DFT results

r2SCAN meta-GGA run on BiZn2ScO6 (R3) finished: Ps = 59.3 μC/cm2, barrier height for polarisation switching, upper bound = 18.9 meV atom⁻¹, upper limit on the depth of the polar energy well = 18.9 meV atom⁻¹, ideal polarisation reversal field (upper limit) = 10.1 MV/cm, excess energy of the non-polar reference phase over the polar crystal = 18.9 meV atom⁻¹
r2SCAN meta-GGA run on Ba3Tm4O9 (R32) finished: Ps = 0.0 μC/cm2
r²SCAN+U run on SrCaMnGaO5 (C2) finished: Ps = 36.6 μC/cm2, barrier height for polarisation switching, upper bound = 62.1 meV atom⁻¹
r2SCAN meta-GGA run on AgCrZrSe4 (Imma) finished: Ps = 0.0 μC/cm2